Computed values

| compound | system | method | remark | result |
|---|---|---|---|---|
| SiO2(101) (α-cristobalite, 4.9 single silanols/nm²) | band of the Si-O stretch of OH bonded to Si and Zn (one mode per cell) at the reacting site before the step Zn-O-H* + HfCl4 → Zn-O-HfCl3* + HCl (earlier: ZnMe2 binds at O-H and loses Me as CH4, then H2O replaces the grafted group's Me with OH, releasing CH4), 1.6 nm² cell | PBEsol | not checked against measurements; rough, from few k-points | in-plane infrared intensity Ix + Iy per cell 170 km/mol |
| H-terminated Si(110) (apart from the reaction site) | band of the bend of SiH bonded to three Si (4 modes per cell) beside the reacting site before the step AsH3(g) → AsH2* + H* (at two bonded surface atoms (bare Ge and bare Ge)), 1.3 nm² cell | PBEsol | not checked against measurements | infrared band strength per cell for out-of-plane polarisation 1.5 km/mol |
| β-Si3N4(0001) with NH2 and NH coverages of 6.0 and 6.0 nm⁻² | band of the rock of BH2 bonded to B and N (one mode per cell) at the reacting site after the step N-H* + B2H6 → N-B2H5* + H2, 1.5 nm² cell | rev-vdW-DF2 | not checked against measurements; the product may have lower forms | infrared band strength per cell for out-of-plane polarisation 0.6 km/mol |